orthorhombic In7N2PAs4 [Imm2] (under an applied pressure of 1.5 GPa) was studied in r²SCAN, where its calculated bandgap equals 0.00 eV.
Within r²SCAN, triclinic Fe2As2N3Br3 [P1] is found to have a maximum spin magnetic moment on a single atom of 3.483 μB.